Computed values

Task: estimate the HSE06 result for As₂Cs₂F₁₀O [#11].
Answer: calculated band gap 6.8 eV

Q: What does r2SCAN give for CaFeO2 [P-421m]?
A: The largest atomic magnetic moment is 3.23 μB, the net magnetization is 0.00 T and the energy gain of the FM state over the most stable alternative spin configuration is -102 meV per magnetic atom.